Na2CuCrF7 (space group Pnma), (110)-oriented surface, outermost layer a half-occupied layer of F, subsurface F, F, 2 F, 2 F, Na4Cu2Cr2, 2 F, 2 F, F, F and 2 F | r2SCAN+U | surface relaxation Δz of the outer F atoms (relative to the slab center, outward positive): 0.03 Å
BaLa2O4 (space group Fd-3m), Va_O | r2SCAN with HSE06 band edges (remark: further charges may be stable) | double donor level (+2/+1) above E_v: 2.66 eV | double donor level (+2/+1) below E_c: 2.18 eV | donor level (+1/0) above E_v: 4.02 eV | donor ionization energy (+1/0): 0.82 eV